Relaxed structures from a DFT study of Ge on Si's site next to Mg on Si's site in SiO2 (P3221)

They can include metastable forms and reference structures, such as a clean host or a free molecule. Learned potentials proposed many of the starting structures, and made any amorphous part.

A periodic cell (GeMgO96Si46), relaxed in HSE06:
144
Lattice="-12.4556 4.3147 0 -2.4911 -12.9442 0 7.4733 4.3147 10.9336" pbc="T T T"
Si -6.077 -10.63 0.049
Si -11.223 -2.057 0.013
Mg -13.933 -6.05 0.13
Si -1.253 -2.023 0.065
Si -8.571 2.125 0.073
O -2.267 -6.158 0.58
O -4.637 -10.406 0.723
O -7.147 -6.04 0.684
O -12.243 2.546 0.682
O -4.767 -1.886 0.757
O -9.843 -1.712 0.776
O -7.182 2.384 0.819
O -7.326 -2.477 1.045
O -9.444 -7.151 1.067
O -4.709 -6.814 1.122
O -12.291 -2.622 1.093
O -9.759 1.914 1.131
O -2.256 -2.448 1.249
O -4.639 1.865 1.186
O -2.235 -11.092 1.617
Ge -11.043 -6.85 1.591
Si -6.129 -6.567 1.83
Si -1.278 -6.623 1.762
Si -8.711 -2.203 1.814
Si -11.212 2.056 1.816
Si -3.715 -2.289 1.905
Si -6.061 2.022 1.912
Si -3.731 -10.851 2.018
O -11.784 -8.19 2.316
O -11.67 0.641 2.436
O -6.651 -7.935 2.499
O -1.856 -7.935 2.512
O -9.18 -3.586 2.498
O -11.072 -5.44 2.598
O -4.161 -3.683 2.572
O -6.477 0.632 2.611
O -1.926 0.754 2.607
O -1.117 -5.44 2.851
O -8.489 -1.057 2.926
O -6.031 -5.456 2.996
O 1.278 -1.177 3.015
O -5.987 3.202 3.011
O -3.81 -9.649 3.126
O -3.66 -1.165 3.057
Si -10.141 -4.415 3.486
Si -0.118 -4.397 3.564
Si -10.202 4.284 3.58
Si -7.474 -8.668 3.679
Si -2.741 -8.597 3.706
Si -5.126 -4.32 3.692
Si -2.694 -0.067 3.736
Si -7.528 0.007 3.665
O -11.136 -3.421 4.27
O -6.094 -3.204 4.339
O -8.442 1.177 4.288
O 1.458 1.169 4.272
O -0.994 -3.314 4.369
O -8.329 -7.596 4.515
O -3.578 -7.461 4.494
O -9.211 -5.175 4.562
O 0.854 -5.17 4.594
O -3.622 0.92 4.6
O -1.611 -0.776 4.703
O -3.972 3.54 4.689
O -9.188 3.681 4.665
O -1.731 -9.298 4.76
O -6.688 -0.701 4.837
O -4.216 -4.944 4.863
Si 1.26 -6.531 5.351
Si -1.117 -2.116 5.44
Si 1.309 2.287 5.423
Si -8.593 2.368 5.368
Si -8.637 -6.361 5.493
Si -6.186 -2.077 5.494
Si -3.637 2.219 5.545
Si -3.725 -6.293 5.587
O -9.754 -2.015 6.038
O -7.162 2.799 5.971
O 0.305 -1.847 6.146
O 2.733 2.572 6.124
O -4.735 -1.863 6.16
O -2.305 -6.004 6.285
O -7.305 -5.907 6.312
O -2.212 2.425 6.258
O 0.167 -6.899 6.478
O 2.847 -2.426 6.524
O -7.236 -2.529 6.63
O -2.206 -2.524 6.56
O 0.296 1.742 6.555
O -7.25 6.161 6.585
O -4.812 -6.684 6.724
O -4.753 1.968 6.671
Si 1.42 -2.252 7.243
Si -8.701 -2.235 7.245
Si -6.244 2.261 7.189
Si -1.17 -6.538 7.298
Si -3.613 -2.197 7.258
Si -1.092 1.995 7.328
Si 3.778 2.128 7.273
Si -6.228 -6.37 7.432
O -6.943 0.928 7.705
O 1.032 -3.662 7.925
O 3.288 0.78 8
O -1.704 -7.851 8.051
O 3.349 -7.867 8.085
O -4.041 -3.509 8.095
O -1.496 0.651 8.116
O 3.776 -5.266 8.206
O -4.235 5.235 8.169
O -3.496 -0.98 8.295
O -6.139 3.382 8.343
O -0.872 -5.399 8.39
O 1.489 -1.096 8.367
O -0.943 3.171 8.412
O 3.911 3.31 8.365
O -5.998 -5.188 8.559
Si -7.745 0.192 8.906
Si 2.356 -8.574 9.138
Si 0.08 -4.295 9.059
Si -2.56 0.011 9.141
Si 2.368 0.038 9.099
Si -4.791 -4.342 9.21
Si -0.049 4.276 9.151
Si -5.198 4.392 9.162
O 3.707 -3.059 9.632
O -0.84 -3.111 9.654
O 1.433 -7.468 9.849
O -3.481 1.132 9.826
O 1.374 1.092 9.799
O -6.716 -0.368 9.934
O -6.175 5.414 9.924
O -1.06 5.191 10.002
O -3.777 -5.209 10.065
O -4.287 3.595 10.228
O 0.981 3.626 10.199
O 0.924 -4.944 10.268
O -1.786 -0.777 10.329
O 3.282 -0.59 10.269
O 5.737 3.636 10.264
O -5.413 -3.308 10.426
O -4.48 -2.288 10.911
Si -1.047 -2.097 10.877
Si 3.744 -2.02 10.859
Si 1.304 2.235 10.932

A periodic cell (GeMgO96Si46, charge -1, net moment 1 μB), relaxed in HSE06:
144
Lattice="-12.4556 4.3147 0 -2.4911 -12.9442 0 7.4733 4.3147 10.9336" pbc="T T T"
Si -6.123 -10.692 0.012
Si -11.18 -2.108 0.019
Si -6.199 -2.02 0.002
Si -8.663 2.248 0.035
Si -8.556 -6.393 0.063
Mg -13.512 -5.953 0.144
O -7.073 -6.085 0.63
O -2.246 -6.073 0.611
O -11.719 -6.004 0.582
O -4.713 -10.444 0.721
O -9.771 -1.791 0.739
O -4.771 -1.815 0.716
O -12.223 2.482 0.663
O -7.229 2.476 0.718
O -12.244 -2.561 1.138
O -7.267 -2.499 1.109
O -2.274 -2.508 1.11
O -9.737 1.738 1.121
O -4.725 1.796 1.112
O -4.652 -6.811 1.168
O -2.209 -11.209 1.294
O -9.415 -6.892 1.33
Si -10.95 -6.57 1.81
Si -6.099 -6.556 1.825
Si -1.24 -6.579 1.768
Si -3.696 -2.268 1.833
Si -8.68 -2.235 1.837
Si -11.165 2.057 1.803
Si -6.138 2.054 1.826
Si -3.649 -10.928 1.858
O -11.589 -7.923 2.464
O -6.618 -7.915 2.519
O -1.769 -7.922 2.485
O 0.795 -3.607 2.529
O -6.617 0.698 2.55
O -1.772 0.684 2.549
O -9.121 -3.596 2.567
O -4.162 -3.628 2.565
O -1.092 -5.413 2.888
O -8.536 -1.056 2.93
O 1.425 -1.062 2.866
O -6.004 3.225 2.922
O -3.619 -9.75 2.996
O -6.031 -5.406 2.961
O -3.593 -1.128 2.967
O -10.877 -5.514 3.059
Si -10.092 4.38 3.544
Si -7.558 -8.616 3.627
Si -2.658 -8.634 3.632
Si -0.137 -4.34 3.619
Si -7.589 0.03 3.649
Si -10.007 -4.338 3.694
Si -5.103 -4.309 3.687
Si -2.657 -0.019 3.672
O -8.502 -7.526 4.344
O -8.513 1.15 4.342
O 1.421 1.151 4.277
O -3.57 -7.523 4.369
O -10.979 -3.263 4.402
O -6.03 -3.205 4.409
O -1.054 -3.245 4.363
O -3.594 1.056 4.419
O -1.679 -9.287 4.744
O 0.809 -5.059 4.708
O -4.13 3.619 4.736
O -9.214 3.67 4.697
O -9.015 -4.964 4.808
O -4.188 -5.017 4.813
O -6.671 -0.683 4.76
O -1.696 -0.724 4.764
Si -8.68 2.345 5.417
Si 1.279 2.271 5.422
Si -8.633 -6.38 5.468
Si -3.686 -6.385 5.498
Si 1.322 -6.383 5.468
Si -1.19 -2.078 5.468
Si -6.174 -2.019 5.5
Si -3.714 2.254 5.489
O -7.254 2.727 6.066
O -7.208 -6.192 6.193
O -2.257 -6.112 6.191
O -9.721 -1.756 6.175
O 0.221 -1.796 6.187
O -4.74 -1.722 6.178
O -2.311 2.486 6.244
O 2.691 2.508 6.164
O 0.198 1.793 6.527
O -7.255 6.124 6.549
O -4.724 -6.877 6.637
O 0.247 -6.823 6.588
O -2.266 -2.554 6.57
O -7.229 -2.442 6.644
O 2.731 -2.448 6.553
O -4.83 1.846 6.574
Si -6.283 2.122 7.209
Si -6.177 -6.708 7.312
Si -1.169 -6.552 7.298
Si -8.67 -2.181 7.333
Si -3.677 -2.24 7.275
Si 1.321 -2.217 7.294
Si -1.188 2.039 7.312
Si 3.783 2.077 7.266
O -6.945 0.767 7.728
O -4.213 -3.633 7.896
O -1.647 -7.909 8.022
O 3.314 -7.892 7.994
O 0.856 -3.583 8.012
O 3.324 0.73 8.021
O -4.195 4.85 7.952
O -1.621 0.681 8.064
O -1.021 -5.381 8.395
O -3.486 -1.13 8.418
O 1.443 -1.047 8.399
O -6.14 3.173 8.428
O -1.015 3.222 8.403
O 3.926 3.258 8.353
O -6.128 -5.635 8.513
O 3.841 -5.354 8.457
Si 2.385 -8.615 9.091
Ge -5.173 -4.348 9.136
Si -0.068 -4.302 9.124
Si 2.35 0.067 9.127
Si -7.709 0.186 9.051
Si -5.149 4.239 9.11
Si -0.115 4.347 9.119
Si -2.561 -0.046 9.172
O 3.727 -2.981 9.631
O -6.295 -3.105 9.694
O 1.445 -7.544 9.832
O -3.508 1.064 9.844
O 1.385 1.197 9.758
O -6.05 5.381 9.803
O -1.073 5.465 9.785
O -1.011 -3.228 9.86
O 0.866 -5.022 10.219
O -6.698 -0.18 10.172
O -4.217 3.554 10.229
O 5.802 3.585 10.18
O -1.62 -0.734 10.283
O 3.225 -0.554 10.332
O 0.794 3.688 10.28
O -4.148 -4.952 10.377
Si 3.765 -1.978 10.89
Si 6.271 2.233 10.91

A periodic cell (GeMgO96Si46, charge -2), relaxed in HSE06:
144
Lattice="-12.4556 4.3147 0 -2.4911 -12.9442 0 7.4733 4.3147 10.9336" pbc="T T T"
Si -8.569 -6.371 0.004
Ge -13.637 -6.238 0.013
Si -11.181 -2.066 0.008
O -11.978 -6.198 0.583
O -2.268 -6.016 0.642
O -4.703 -10.534 0.721
O -7.147 -6.018 0.669
O -9.769 -1.767 0.735
O -4.799 -1.78 0.733
O -12.251 2.476 0.691
O -7.241 2.501 0.689
O -12.248 -2.498 1.127
O -7.281 -2.516 1.084
O -2.299 -2.506 1.106
O -9.74 1.798 1.098
O -4.735 1.758 1.052
O -9.555 -6.883 1.178
O -2.168 -11.275 1.288
O -4.664 -6.635 1.286
Si -11.036 -6.639 1.783
Si -1.25 -6.533 1.764
Si -3.714 -2.253 1.831
Si -8.682 -2.228 1.83
Si -11.166 2.059 1.804
Si -6.137 2.055 1.786
Si -3.626 -10.932 1.856
Si -6.143 -6.469 1.852
O -11.577 -7.982 2.494
O -6.666 -7.853 2.487
O -1.723 -7.866 2.537
O 0.833 -3.613 2.535
O -9.154 -3.587 2.554
O -4.198 -3.599 2.57
O -6.631 0.725 2.55
O -1.651 0.672 2.595
O -3.561 -9.724 2.938
O -10.96 -5.483 2.909
O -1.092 -5.367 2.891
O -8.512 -1.056 2.922
O 1.422 -1.078 2.895
O -5.975 3.237 2.872
O -6.138 -5.342 3.013
O -3.548 -1.1 2.95
Si -7.547 -8.605 3.602
Si -2.626 -8.614 3.632
Si -10.082 -4.351 3.632
Si -0.11 -4.333 3.628
Si -10.076 4.327 3.596
Si -5.137 -4.281 3.694
Si -7.576 0.029 3.667
Si -2.601 -0.021 3.682
O -11.104 -3.316 4.317
O 1.451 1.131 4.292
O -8.499 -7.561 4.378
O -3.562 -7.542 4.39
O -6.044 -3.18 4.417
O -0.993 -3.229 4.401
O -8.516 1.129 4.37
O -3.53 1.084 4.388
O -4.041 3.646 4.642
O -1.67 -9.314 4.739
O 0.831 -5.086 4.695
O -9.135 -5.038 4.741
O -9.176 3.64 4.729
O -4.188 -5.017 4.777
O -6.652 -0.69 4.764
O -1.672 -0.73 4.795
Si 1.3 -6.448 5.418
Si -3.629 2.307 5.44
Si 1.311 2.262 5.432
Si -8.662 -6.389 5.477
Si -3.699 -6.376 5.488
Si -1.156 -2.075 5.517
Si -6.207 -2.027 5.545
Si -8.619 2.319 5.469
O -9.708 -1.939 6.052
O -2.192 2.544 6.142
O -7.179 2.688 6.063
O -7.246 -6.113 6.192
O -2.281 -6.095 6.203
O -4.752 -1.789 6.205
O 0.246 -1.777 6.248
O 2.731 2.505 6.153
O 0.216 -6.85 6.546
O -4.765 -6.853 6.6
O -2.256 -2.551 6.595
O -7.266 -2.53 6.63
O 2.767 -2.418 6.6
O 0.256 1.784 6.559
O -4.695 1.967 6.563
O -7.253 6.1 6.584
Si -6.192 2.034 7.208
Si -6.186 -6.585 7.313
Si -1.175 -6.55 7.288
Si -8.745 -2.368 7.313
Si -3.679 -2.265 7.303
Si 3.771 2.012 7.288
Si -1.159 2.066 7.281
Si 1.362 -2.215 7.351
O -6.686 0.638 7.655
O -9.229 -3.87 7.787
O -1.653 -7.904 8.02
O -4.149 -3.636 8.004
O 0.888 -3.615 7.99
O 3.28 0.639 7.968
O -1.661 0.72 8.009
O -4.199 4.999 8.002
O -6.02 -5.439 8.426
O -0.993 -5.39 8.389
O -3.502 -1.108 8.407
O -6.075 3.176 8.383
O -1.012 3.229 8.394
O 3.61 -5.725 8.526
O 1.417 -1.069 8.488
O 3.852 3.114 8.461
Si 2.37 -8.705 9.042
Si -5.129 -4.283 9.118
Si -0.018 -4.321 9.111
Mg 4.643 -4.243 9.072
Si -2.584 -0.007 9.125
Si -5.147 4.26 9.089
Si -0.123 4.359 9.118
Si 2.342 0.071 9.163
O -6.116 -3.19 9.725
O 3.565 -2.833 9.708
O 1.373 1.257 9.708
O 1.467 -7.585 9.772
O -0.95 -3.221 9.835
O -6.075 5.358 9.825
O -1.09 5.47 9.772
O -3.509 1.08 9.854
O 0.881 -5.052 10.223
O -1.644 -0.719 10.228
O -4.175 3.595 10.197
O 5.811 3.575 10.172
O -4.189 -4.965 10.255
O 0.769 3.715 10.298
O 3.2 -0.388 10.445
O -6.685 -0.401 10.542
Si 1.372 -6.43 10.894
Si 3.715 -1.883 10.921
Si 6.255 2.221 10.912
Si 1.263 2.31 10.924
Si -1.204 6.602 10.922

A periodic cell (GeMgO96Si46), relaxed in DD-r2SCAN (41.7% exact exchange):
144
Lattice="-12.2604 4.2471 0 -2.4521 -12.7414 0 7.3562 4.2471 10.7833" pbc="T T T"
Si -5.978 -10.461 0.041
Si -11.05 -2.009 -0.001
Si -1.232 -1.986 0.049
Si -8.454 2.123 0.081
Mg -13.676 -5.781 0.236
O -2.233 -6.023 0.544
O -12.02 2.472 0.632
O -4.529 -10.27 0.678
O -7.032 -5.96 0.651
O -4.665 -1.833 0.679
O -9.657 -1.699 0.725
O -7.035 2.319 0.759
O -9.318 -7.037 1.068
O -4.623 -6.726 1.107
O -12.092 -2.582 1.083
O -7.172 -2.473 1.064
O -2.2 -2.435 1.237
O -9.575 1.807 1.17
O -4.531 1.805 1.196
O -2.16 -10.931 1.618
Ge -10.914 -6.781 1.566
Si -1.282 -6.546 1.717
Si -6.043 -6.507 1.793
Si -3.667 -2.281 1.845
Si -8.574 -2.219 1.781
Si -11.042 1.959 1.788
Si -5.963 1.939 1.876
Si -3.661 -10.738 1.974
O -11.663 -8.112 2.257
O -6.575 -7.877 2.414
O -1.878 -7.88 2.39
O 0.72 -3.693 2.361
O -9.075 -3.605 2.401
O -4.163 -3.665 2.463
O -6.417 0.556 2.531
O -1.882 0.651 2.507
O -10.962 -5.406 2.595
O -1.147 -5.434 2.865
O -8.393 -1.117 2.927
O -5.966 -5.438 2.985
O -3.634 -1.199 3.022
O 1.218 -1.234 2.998
O -5.919 3.086 2.994
O -3.785 -9.57 3.097
Si -10.034 -4.358 3.43
Si -0.172 -4.349 3.52
Si -10.093 4.18 3.532
Si -7.399 -8.545 3.615
Si -2.731 -8.493 3.625
Si -5.079 -4.274 3.621
Si -7.444 -0.027 3.613
Si -2.685 -0.081 3.66
O -10.981 -3.306 4.169
O 1.374 1.124 4.214
O -8.342 1.152 4.208
O -6.035 -3.16 4.256
O -1.039 -3.227 4.251
O -8.257 -7.44 4.378
O -3.547 -7.338 4.379
O -3.602 0.97 4.429
O -9.121 -5.055 4.543
O 0.791 -5.04 4.594
O -9.067 3.626 4.615
O -1.709 -9.145 4.679
O -1.645 -0.73 4.692
O -3.951 3.543 4.677
O -4.141 -4.843 4.784
O -6.593 -0.683 4.79
Si 1.263 -6.399 5.287
Si -8.455 2.324 5.294
Si 1.299 2.254 5.341
Si -8.5 -6.248 5.406
Si -6.076 -2.051 5.415
Si -1.102 -2.074 5.357
Si -3.575 2.198 5.445
Si -3.642 -6.187 5.483
O -9.547 -1.947 5.927
O -7.014 2.73 5.856
O -4.61 -1.864 6.021
O 0.337 -1.831 6.003
O 2.745 2.518 5.975
O -2.205 -5.938 6.131
O -2.136 2.363 6.109
O -7.146 -5.817 6.17
O 0.238 -6.809 6.445
O -2.12 -2.511 6.513
O 2.832 -2.396 6.473
O 0.341 1.751 6.521
O -7.087 6.048 6.535
O -4.687 -6.564 6.647
O -7.076 -2.494 6.582
O -4.639 1.894 6.592
Si 1.391 -2.242 7.141
Si -6.131 2.178 7.076
Si -1.135 -6.48 7.19
Si -8.548 -2.22 7.155
Si -3.544 -2.208 7.153
Si -1.075 1.946 7.226
Si 3.726 2.058 7.159
Si -6.115 -6.281 7.316
O -6.847 0.851 7.553
O 0.968 -3.643 7.79
O 3.203 0.709 7.83
O -1.699 -7.805 7.873
O 3.256 -7.799 7.914
O -3.994 -3.52 7.95
O -1.5 0.595 7.961
O -4.185 5.117 7.999
O 3.724 -5.242 8.176
O -3.481 -1.014 8.202
O -6.055 3.269 8.243
O -0.904 -5.374 8.316
O 1.405 -1.108 8.272
O -1.005 3.092 8.334
O 3.809 3.201 8.28
O -5.935 -5.134 8.468
Si -7.651 0.215 8.793
Si 0.033 -4.244 8.939
Si 2.284 -8.455 9.001
Si -2.555 0.001 9.004
Si 2.276 0.047 8.953
Si -0.116 4.226 9.006
Si -5.14 4.318 9.014
Si -4.778 -4.236 9.108
O 3.604 -2.935 9.433
O -0.883 -3.06 9.502
O -3.461 1.143 9.642
O 1.313 1.153 9.588
O 1.379 -7.325 9.667
O -1.101 5.238 9.745
O -6.112 5.362 9.724
O -6.638 -0.203 9.887
O -3.815 -5.003 10.087
O -4.239 3.58 10.112
O 0.858 3.632 10.122
O 5.622 3.61 10.149
O 0.88 -4.844 10.156
O -5.404 -3.099 10.194
O -1.789 -0.741 10.207
O 3.159 -0.529 10.158
Si -1.057 -2.061 10.727
Si 3.665 -1.952 10.692
O -4.427 -2.208 10.764
Si 1.268 2.234 10.767

A periodic cell (GeMgO96Si46, charge -1, net moment 1 μB), relaxed in DD-r2SCAN (41.7% exact exchange):
144
Lattice="-12.2604 4.2471 0 -2.4521 -12.7414 0 7.3562 4.2471 10.7833" pbc="T T T"
Si -5.998 -10.507 0.021
Si -10.993 -2.067 0.015
Si -6.08 -1.979 0.005
Si -8.501 2.22 0.039
Si -8.417 -6.289 0.062
Mg -13.312 -5.856 0.194
O -11.51 -5.963 0.527
O -6.933 -6.012 0.602
O -2.179 -5.981 0.581
O -11.969 2.434 0.622
O -4.582 -10.28 0.69
O -9.572 -1.775 0.692
O -4.642 -1.789 0.672
O -7.056 2.441 0.666
O -12.017 -2.535 1.148
O -7.101 -2.469 1.134
O -2.183 -2.473 1.135
O -4.596 1.748 1.135
O -4.545 -6.727 1.175
O -9.522 1.7 1.151
O -9.243 -6.806 1.33
O -2.133 -11.061 1.351
Si -1.215 -6.516 1.743
Si -10.779 -6.516 1.772
Si -5.994 -6.498 1.802
Si -3.619 -2.265 1.811
Si -8.53 -2.239 1.811
Si -10.965 1.985 1.785
Si -6.022 1.984 1.798
Si -3.569 -10.789 1.852
O -11.422 -7.861 2.402
O -1.763 -7.861 2.412
O 0.773 -3.619 2.446
O -6.53 -7.853 2.458
O -8.997 -3.605 2.483
O -4.114 -3.628 2.485
O -6.546 0.627 2.459
O -1.783 0.624 2.478
O -1.097 -5.388 2.888
O -8.428 -1.103 2.935
O 1.389 -1.11 2.883
O -5.929 3.11 2.926
O -3.609 -9.643 3.011
O -10.752 -5.469 3.016
O -5.955 -5.38 2.955
O -3.562 -1.17 2.975
Si -9.952 4.293 3.507
Si -7.465 -8.502 3.584
Si -2.644 -8.517 3.583
Si -9.889 -4.289 3.625
Si -5.042 -4.257 3.629
Si -0.156 -4.288 3.563
Si -7.493 0.013 3.593
Si -2.646 -0.03 3.626
O -1.054 -3.155 4.244
O 1.388 1.148 4.208
O -8.4 1.153 4.243
O -8.4 -7.393 4.251
O -3.528 -7.372 4.273
O -10.835 -3.182 4.287
O -5.958 -3.132 4.304
O -3.576 1.062 4.329
O -1.67 -9.119 4.712
O 0.773 -4.947 4.687
O -1.687 -0.675 4.74
O -6.572 -0.64 4.722
O -9.07 3.641 4.677
O -4.091 3.59 4.724
O -8.921 -4.875 4.762
O -4.135 -4.906 4.781
Si -8.52 2.312 5.346
Si -8.49 -6.277 5.388
Si -3.607 -6.271 5.421
Si 1.317 -6.276 5.386
Si -6.054 -1.977 5.414
Si -1.144 -2.031 5.379
Si -3.64 2.225 5.424
Si 1.284 2.249 5.357
O -9.517 -1.746 6.046
O -4.607 -1.714 6.046
O 2.709 2.477 6.048
O -7.081 2.649 5.956
O -7.048 -6.101 6.055
O -2.171 -6.019 6.076
O 0.28 -1.781 6.051
O -2.217 2.432 6.117
O 0.296 -6.737 6.53
O -2.164 -2.532 6.506
O 2.745 -2.426 6.502
O -4.694 1.797 6.545
O 0.258 1.76 6.491
O -7.086 6.011 6.509
O -4.604 -6.78 6.576
O -7.059 -2.413 6.582
Si -6.161 2.049 7.124
Si -6.069 -6.633 7.195
Si -1.13 -6.488 7.199
Si -8.513 -2.178 7.224
Si -3.585 -2.238 7.161
Si 1.32 -2.218 7.191
Si -1.149 1.973 7.217
Si 3.744 2.015 7.175
O -6.831 0.703 7.615
O -4.143 -3.626 7.743
O -9.002 -3.57 7.847
O -4.152 4.736 7.809
O -1.642 -7.844 7.87
O 0.824 -3.58 7.866
O -1.609 0.615 7.919
O 3.249 0.668 7.876
O -1.017 -5.359 8.324
O -3.446 -1.166 8.328
O 1.391 -1.078 8.313
O -6.069 3.085 8.344
O -1.03 3.123 8.332
O 3.855 3.157 8.29
O -6.051 -5.579 8.402
O 3.767 -5.314 8.364
Si -7.604 0.163 8.936
Si 2.34 -8.484 8.972
Ge -5.077 -4.314 8.981
Si -0.084 -4.248 9.003
Si -2.54 -0.062 9.047
Si 2.29 0.049 9.001
Si -5.091 4.168 8.985
Si -0.133 4.263 8.994
O -6.198 -3.045 9.494
O 3.652 -2.926 9.479
O 1.347 1.195 9.602
O -5.973 5.329 9.638
O -1.068 5.404 9.623
O 1.418 -7.384 9.662
O -1.022 -3.154 9.687
O -3.475 1.066 9.672
O 0.839 -4.906 10.128
O -6.612 -0.171 10.067
O -4.164 3.528 10.117
O 5.717 3.57 10.082
O -1.605 -0.694 10.178
O 3.16 -0.534 10.212
O 0.771 3.653 10.167
O -4.107 -4.862 10.258
Si 3.716 -1.947 10.741
Si 6.2 2.215 10.767

A periodic cell (GeMgO96Si46, charge -2), relaxed in DD-r2SCAN (41.7% exact exchange):
144
Lattice="-12.2604 4.2471 0 -2.4521 -12.7414 0 7.3562 4.2471 10.7833" pbc="T T T"
Si -8.431 -6.258 0.009
Ge -13.404 -6.104 0.012
Si -11 -2.027 0.004
O -11.76 -6.069 0.565
O -7.001 -5.936 0.639
O -2.198 -5.924 0.605
O -12.01 2.419 0.644
O -7.082 2.476 0.642
O -4.585 -10.378 0.684
O -9.573 -1.758 0.679
O -4.676 -1.743 0.689
O -12.021 -2.473 1.144
O -7.118 -2.485 1.107
O -2.218 -2.482 1.122
O -4.619 1.722 1.074
O -9.536 1.764 1.124
O -9.38 -6.779 1.193
O -2.086 -11.082 1.287
O -4.556 -6.557 1.282
Si -1.225 -6.463 1.74
Si -3.55 -10.792 1.832
Si -10.861 -6.554 1.767
Si -6.032 -6.409 1.825
Si -8.536 -2.229 1.8
Si -3.642 -2.244 1.805
Si -10.975 1.991 1.781
Si -6.033 1.998 1.76
O -11.433 -7.9 2.415
O -6.57 -7.79 2.418
O -1.723 -7.791 2.477
O -9.032 -3.59 2.472
O -4.159 -3.583 2.502
O -11.452 0.63 2.463
O -1.618 0.598 2.517
O -6.565 0.666 2.464
O -3.526 -9.627 2.943
O -10.815 -5.447 2.925
O -1.1 -5.331 2.888
O -8.416 -1.091 2.916
O -3.508 -1.125 2.945
O 1.374 -1.115 2.898
O -5.905 3.137 2.878
O -6.051 -5.319 3.002
Si -9.944 4.249 3.547
Si -7.455 -8.475 3.557
Si -2.612 -8.491 3.594
Si -9.947 -4.287 3.587
Si -0.135 -4.271 3.579
Si -5.08 -4.225 3.645
Si -7.488 0.017 3.607
Si -2.576 -0.022 3.627
O -10.942 -3.215 4.223
O 1.403 1.134 4.211
O -8.395 -7.395 4.268
O -3.541 -7.404 4.311
O -5.984 -3.112 4.325
O -1.004 -3.128 4.282
O -8.409 1.137 4.275
O -3.486 1.124 4.26
O -4.016 3.635 4.643
O -1.66 -9.14 4.716
O 0.782 -4.963 4.689
O -9.012 -4.914 4.722
O -4.135 -4.906 4.747
O -6.563 -0.652 4.715
O -9.034 3.619 4.691
O -1.676 -0.673 4.781
Si -8.511 -6.268 5.401
Si -3.624 -6.26 5.421
Si 1.296 -6.324 5.353
Si -1.128 -2.024 5.436
Si 1.305 2.236 5.366
Si -8.468 2.295 5.391
Si -3.56 2.284 5.365
Si -6.099 -1.982 5.466
O -9.512 -1.898 5.947
O -7.017 2.623 5.949
O -2.115 2.496 6.025
O 2.737 2.455 6.04
O -7.081 -6.023 6.069
O -2.187 -6.007 6.075
O -4.633 -1.77 6.079
O 0.285 -1.753 6.122
O 0.268 -6.763 6.502
O -2.176 -2.534 6.532
O 2.765 -2.382 6.539
O 0.296 1.748 6.513
O -4.574 1.887 6.503
O -7.087 5.989 6.528
O -4.635 -6.733 6.566
O -7.111 -2.494 6.576
Si -6.075 1.954 7.104
Si -6.077 -6.502 7.219
Si -1.139 -6.48 7.19
Si -8.592 -2.347 7.217
Si -3.609 -2.269 7.196
Si 1.353 -2.2 7.25
Si -1.132 2.003 7.185
Si 3.734 1.952 7.192
O -6.594 0.568 7.514
O -9.093 -3.836 7.662
O -4.112 -3.638 7.847
O 3.222 0.588 7.839
O -1.655 -7.831 7.872
O 0.853 -3.592 7.853
O -1.658 0.656 7.864
O -4.149 4.877 7.856
O -0.997 -5.352 8.312
O -3.467 -1.153 8.329
O -5.988 3.067 8.29
O -1.032 3.134 8.318
O 3.531 -5.667 8.437
O -5.973 -5.387 8.356
O 1.363 -1.076 8.394
O 3.785 3.029 8.371
Si 2.317 -8.569 8.921
Mg 4.549 -4.179 8.945
Si -0.041 -4.258 8.99
Si -5.078 -4.219 8.992
Si -2.572 -0.021 8.999
Si 2.286 0.062 9.039
Si -5.089 4.181 8.959
Si -0.151 4.281 8.994
O 3.49 -2.76 9.544
O 1.415 -7.443 9.61
O -6.019 -3.086 9.564
O 1.339 1.26 9.553
O -6.009 5.3 9.645
O -1.094 5.414 9.61
O -0.966 -3.144 9.671
O -3.492 1.086 9.674
O -4.149 -4.856 10.144
O 0.853 -4.94 10.119
O -1.638 -0.673 10.127
O -4.135 3.569 10.094
O 5.708 3.553 10.066
O 0.736 3.682 10.184
O 3.134 -0.364 10.325
O -6.588 -0.35 10.415
Si 1.365 -6.316 10.745
Si 3.669 -1.845 10.767
Si 6.172 2.195 10.758
Si 1.261 2.289 10.775
Si -1.171 6.518 10.773
